Computed values

| compound | space group | system | functional | remark | lowest stable charge state q [e] |
|---|---|---|---|---|---|
| 3R-MoS2 | R3m | Ru on Mo's site | HSE06 | a lower state may be missing | -1 |
| 2H-molybdenum(IV) selenide | P63/mmc, #194 | substitutional rhenium impurity at the molybdenum site | r2SCAN+rVV10 with HSE06 band edges | a charge may not be stable | -1 |
| B-Ta2O5 | C2/c | interstitial Cr | HSE06 | a lower state may be missing; a further charge may be stable; this method missed its lab check | 0.00 |
| dicopper oxide | Pn-3m, #224 | substitutional arsenic impurity at the copper site | r2SCAN with HSE06 band edges | a charge may not be stable; a further charge may be stable | -2 |
| beta-trisilicon tetranitride | - | aluminum interstitial | DD-RSH-CAM | a lower state may be missing; a further charge may be stable; the carriers may be the host's own; a charge may not be stable; this method missed its lab check | -5 |
| ferroelectric orthorhombic hafnium dioxide | - | substitutional ruthenium impurity at the hafnium site | r2SCAN with HSE06 band edges | - | -4 |
| cubic boron nitride | - | substitutional ruthenium impurity at the boron site | DD-RSH-CAM | - | -2 |
| α-germanium monoselenide | Pnma, #62 | nitrogen interstitial | HSE06 | a charge may not be stable; a lower state may be missing; this method missed its lab check | -3 |
| hafnium zirconate | Cmmm, #65 | substitutional fluorine impurity at the oxygen site, Wyckoff site 4g with 1 Hf and 2 Zr neighbors at an average distance of 2.10 Å | DD-RSH-CAM | a lower state may be missing; the carriers may be the host's own; a charge may not be stable; a further charge may be stable; this method missed its lab check | -1 |
| zinc-blende InAs | F-43m | Ir on In's site | DD-RSH-CAM | this method missed its lab check | 0.00 |
| cubic scandium(III) oxide | Ia-3, #206 | phosphorus interstitial | HSE06 | a lower state may be missing; the guest may have taken a host atom's site; this method missed its lab check | -3 |
| c-elemental silicon | - | substitutional hafnium dopant | DD-RSH-CAM | - | 0.00 |
| In3AlAs4 | P-43m, #215 | substitutional ruthenium impurity at the indium site, atomically ordered alloy | HSE06 | a lower state may be missing; a charge may not be stable; a further charge may be stable | -1 |
| zinc-blende cadmium(II) sulfide | - | substitutional carbon impurity at the sulfur site | DD-RSH-CAM | a further charge may be stable; a charge may not be stable | -2 |
| cubic zinc telluride | - | substitutional antimony impurity at the zinc site | DD-RSH-CAM | a lower state may be missing; a further charge may be stable | -3 |
| anatase TiO2 | I41/amd | interstitial Pt | r2SCAN with HSE06 band edges | a lower state may be missing; a further charge may be stable | 2 |
| 4H-carborundum | - | tantalum interstitial | HSE06 | a lower state may be missing; this method missed its lab check | -1 |
| GaAl7N8 | Cm, #8 | substitutional zirconium impurity at the aluminum site, chemically ordered alloy, 4b site, 4 N neighbors, mean bond length 1.89 Å | DD-RSH-CAM | a charge may not be stable; a lower state may be missing; a further charge may be stable; this method missed its lab check | -2 |
| trigonal LN | - | substitutional silicon impurity at the oxygen site | HSE06 | a charge may not be stable; a further charge may be stable | -2 |
| monoclinic As2Se3 | P21/c | In on As's site, on the 4e site with 3 Se neighbours at a mean 2.42 Å | HSE06 | a further charge may be stable; a charge may not be stable; a lower state may be missing | -2 |
| bixbyite yttrium(III) oxide | - | aluminum interstitial | HSE06 | a lower state may be missing; the carriers may be the host's own; a charge may not be stable; this method missed its lab check | -1 |
| Al7BN8 | Cm, #8 | substitutional titanium impurity at the aluminum site, chemically ordered alloy, 4b site, 4 N neighbors, mean bond length 1.90 Å | DD-RSH-CAM | a charge may not be stable; the carriers may be the host's own; a further charge may be stable; this method missed its lab check | -4 |
| α-quartz SiO2 | P3221 | Ce on Si's site | DD-RSH-CAM | a further charge may be stable; not checked against measurements | -3 |
| A-type lanthanum(III) oxide | - | substitutional chlorine impurity at the oxygen site, Wyckoff 1a site, coordinated by 6 La and 6 O, mean neighbour distance 2.94 Å | HSE06 | a further charge may be stable; this method missed its lab check | 0.00 |